CCCH(O)CHCHCH ring adsorbed on Ir(211)
functional: rev-vdW-DF2
nearest-neighbour O_ads–Ir_surf distance: 1.99 Å
nearest-neighbour C_ads–Ir_surf distance: 2.01 Å
O-C bond length of the adsorbed species: 1.41 Å
max. C-C bond length (adsorbate): 1.55 Å